Q: What does r2SCAN+rVV10 give for the 121Sb Mössbauer effect in monoclinic Sb₃Sr₂ (#14)?
A: The mean isomer shift against InSb is -0.66 mm/s.

Task: estimate the r2SCAN result for Nb2Cr3Si (P63/mmc).
Answer: interband ε2 (3 eV) 22 and interband ε2 (5 eV) 12

Q: What does r2SCAN give for orthorhombic BaClF₂Li (#63)?
A: The nearest neighbours (Li–F) is 1.83 Å, the nearest neighbours (Ba–F) is 2.67 Å and the nearest neighbours (Li–Cl) is 2.86 Å.

Q: What does r2SCAN+U give for rhombohedral BiFeMg₂O₆ (#146)?
A: The bulk over shear modulus is 1.88, the longitudinal sound speed is 6.69 km/s, the transverse sound speed is 3.73 km/s, the mean sound speed is 4.15 km/s, the Debye temperature is 554 K and the minimum lattice thermal conductivity is 1.6 W/(m K).